* Mo2N in I41/amd, free-standing 0.85 nm thick (100) film, 4 atomic layers: RPBE on rescaled r2SCAN geometries density of states at the Fermi level 0.562 states/(eV atom)
* Ag in Fm-3m, #225, unsupported Ø 2.29 nm nanowire with [110] axial orientation, made, 69 atoms per repeat: PBEsol on rescaled r2SCAN geometries density of states at the Fermi level 0.302 states/(eV atom)
* Al in Fm-3m, randomly placed Ag atoms on Al sites, 12.0 per 100 lattice sites: LDA on PBEsol geometries density of states at the Fermi level 0.38 states/(eV atom)
* Ni₇₂Al₁₈N₁₀ in amorphous form, melt-quenched, begun with parallel moments: r2SCAN on PBEsol geometries (remark: this functional tends to overestimate metals' moments; a learned potential made the glass) N(EF) 0.72 states/(eV atom)
* PdSi in Pnma, #62, unsupported Ø 0.45 nm nanowire with [100] axial orientation, made, 6 atoms per repeat, as Pd3Si3: PBEsol on rescaled r2SCAN geometries (remark: partly reconstructed from the ideal cut) N(EF) (with broadening, EF within the gap) 0.0048 states/(eV atom)
* W in Im-3m, #229, randomly distributed substitutional Mo on W sites, 12.0 per 100 lattice sites: LDA on PBEsol geometries density of states at the Fermi level 0.48 states/(eV atom)
* Ti₆₀Si₁₅N₂₅ in amorphous form, melt-quenched: GGA-PBEsol (remark: a learned potential made the glass) N(EF) 0.66 states/(eV atom)
* Al₂Cu in I4/mcm, #140, randomly distributed substitutional W on Al sites, 6.2 per 100 lattice sites, or 9% of the Al sites: GGA-PBEsol density of states at the Fermi level 0.37 states/(eV atom)